Task: estimate the r2SCAN shifted to the HSE06 gap result for Y₃O₃S (R-3, rhombohedral).
Answer: static index of refraction (electronic only) 2.43, ε_inf 5.89, refractive index at a wavelength of 589 nm 3.08, zero-frequency electronic birefringence Δn(0) 0.076, birefringence at 589 nm 0.024 and direct-transition absorption onset at α = 1 × 10⁴ cm⁻¹ 1.83 eV

Task: estimate the r2SCAN+rVV10 shifted to the HSE06 gap result for TlBiSeCl₂ (Cmcm, orthorhombic).
Answer: static index of refraction (electronic only) 3.45, ε_inf 11.9, refractive index at a wavelength of 589 nm 2.62, zero-frequency electronic birefringence Δn(0) 1.454, birefringence at 589 nm 0.423 and direct-transition absorption onset at α = 1 × 10⁴ cm⁻¹ 1.09 eV

Q: What does r2SCAN+U shifted to the HSE06 gap give for Ba₂FeWO₆ (Immm, orthorhombic)?
A: The static index of refraction (electronic only) is 2.24, the ε_inf is 5.00, the refractive index at a wavelength of 589 nm is 2.40, the direct-transition absorption onset at α = 1 × 10⁴ cm⁻¹ is 2.40 eV, the calculated onset energy in excess of the band gap E_g is 0.46 eV and the direct-transition absorption onset at α = 10 × 10⁴ cm⁻¹ is 2.83 eV.

Task: estimate the r2SCAN+U shifted to the HSE06 gap result for AgCoF₄ (P-1, triclinic).
Answer: static index of refraction (electronic only) 1.92, ε_inf 3.69, refractive index at a wavelength of 589 nm 2.72, zero-frequency electronic birefringence Δn(0) 0.438, birefringence at 589 nm 1.245 and direct-transition absorption onset at α = 1 × 10⁴ cm⁻¹ 2.01 eV